Calculated properties

Task: estimate the HSE12s result for a two-dimensional crystal of W₄NbS₁₀ in Cm, No. 8 (2 layers).
Answer: work function φ 6.04 eV

Task: estimate the DFT (r2SCAN) result for Li4CaSc3 in Cmmm.
Answer: polycrystalline shear wave velocity 3.009 km s⁻¹ and θD from the mean sound velocity 348.3 K